Simulation summary

At the DFT (PBEsol) level, a sheet of Te2SeO7 shows an EA of 5.0 eV. At the HSE06 hybrid DFT level, a 2D sheet of Sr₂ZnO₂I₂ shows an EA of 3.0 eV. At the SCAN+rVV10 level, the (100) surface of NaCaClBr2 (Cmcm) (8.2 Å film) shows an EA of 2.3 eV. At the HLE16 level, Cs₂TlSb(100) surface (Imm2, #44) (11.5-Å-thick slab) shows an EA of 1.7 eV. At the r2SCAN+D3(BJ) level, a 2D sheet of Ag₂HfCl₆ (P3̄1m, #162) (number of layers: 2) shows an EA of 4.1 eV. At the HSE06 hybrid DFT level, neutral molybdenum on the tungsten site (Mo_W) in a sheet of ordered W₀.₅Mo₀.₅Se₀.₅Te₁.₅ (36-atom simulation cell) (remark: doubtful) shows an EA of 3.9 eV. At the r2SCAN meta-GGA level, LaSe₂(001) surface (P2₁/c, #14) (16.8-Å-thick slab) shows an EA of 3.6 eV. At the r2SCAN meta-GGA level, K₄HgP₂(112̄0) surface (R3̄m, #166) (11.2-Å-thick slab) shows an EA of 1.8 eV. According to rVV10, a sheet of GeAs2 (Pbam) (1 layer) has an EA of 4.1 eV. According to HSE06 hybrid DFT, Ca₃N₂(100) surface (C2/m, #12) (12.1-Å-thick slab) has an EA of 1.8 eV. According to HSE06 hybrid DFT, an arsenic atom occupying a sulfur lattice site (As_S) (site 2 of 2) in a sheet of ZrS₂I₂ (on 1 of 12 sublattice sites) has an EA of 4.8 eV. According to DFT (PBEsol), beta-Ag₂CdI₄(101) surface (I4̄2m, #121) (11.3-Å-thick slab) has an EA of 3.8 eV. At the r2SCAN meta-GGA level, YGe₂NbO₆(010) surface (Amm2, #38) (9.3-Å-thick slab) shows an EA of 3.3 eV. At the HSEsol level, a 2D sheet of ordered Sn₀.₅Ge₀.₅S₀.₇₅Se₁.₂₅ (Pm, #6) (number of layers: 2) (remark: doubtful) shows an EA of 5.6 eV. According to r2SCAN meta-GGA, the (101) surface of Li2O (P42/mnm) (10.0 Å film) has an EA of 0.8 eV. According to HISS, Mg₃BN₃(110) surface (P4/mmm, #123) (8.7-Å-thick slab) has an EA of 2.5 eV.